Calculated properties

At the GGA-PBEsol level, YAgSSe [R-3m, #166] shows a hole mass (harmonic mean over directions) of 0.903 m_e.
At the SCAN level, Cs2SN2 [R-3m, #166] shows a hole mass (harmonic mean over directions) of 1.842 m_e.
At the r²SCAN level, zinc molybdenum oxide (ZnMoO4) [I41/a, #88] shows a hole mass (harmonic mean over directions) of 3.014 m_e and a highest zone-centre vibration of the computed cell of 870.8 cm⁻¹.
At the r²SCAN level, magnesium pyrovanadate (Mg2V2O7) [C2/m, #12] shows a hole mass (harmonic mean over directions) of 2.251 m_e.
At the r²SCAN level, Rb2CdThSe4 [P2/m, #10] shows a hole mass (harmonic mean over directions) of 0.703 m_e.
According to GGA-PBEsol, ordered Sc0.2In0.8N [I4/m, #87] has a hole mass (harmonic mean over directions) of 0.536 m_e, a shear modulus (Hill average) of 103.7 GPa, a Young's modulus (Hill average) of 262.0 GPa, an elastic constant C11 of 309.5 GPa and an elastic constant C12 of 120.5 GPa.
According to r²SCAN, BaFeSO6 [P312] (remark: doubtful) has a hole mass (harmonic mean over directions) of 3.051 m_e.
According to r²SCAN, K2AcSbSe4 [P2/m, #10] has a hole mass (harmonic mean over directions) of 0.921 m_e.
According to r²SCAN, Al3P2As [Imm2, #44] has a hole mass (harmonic mean over directions) of 0.368 m_e, a shear modulus (Hill average) of 49.88 GPa, a Young's modulus (Hill average) of 125.4 GPa, a Poisson's ratio (Hill average) of 0.257 and a Vickers hardness (empirical estimate) of 7.532 GPa.
At the r²SCAN level, NaAlTe2 [P-3m1] shows a hole mass (harmonic mean over directions) of 0.385 m_e.
According to mTASK, LaZnPO [R-3m, #166] has a hole mass (harmonic mean over directions) of 0.424 m_e.
At the r²SCAN level, Ag2LiAsSe4 [I-4, #82] shows a hole mass (harmonic mean over directions) of 0.396 m_e.
At the WC level, Ba2ZnCd3O6 [C2] (remark: doubtful) shows a hole mass (harmonic mean over directions) of 1.033 m_e.
According to LDA, ScAl4Sb4P [I-4, #82] has a hole mass (harmonic mean over directions) of 0.899 m_e and an energy of mixing from ScAl4P5 and ScAl4Sb5 in the I-4 structure of 30.07 meV/atom.
According to LDA, calcium indium oxide (CaIn2O4) [Fd-3m, #227] (remark: doubtful) has a hole mass (harmonic mean over directions) of 1.685 m_e.
At the r²SCAN level, ordered Mg0.5Hg0.5S [Pmn21, #31] shows a hole mass (harmonic mean over directions) of 0.944 m_e.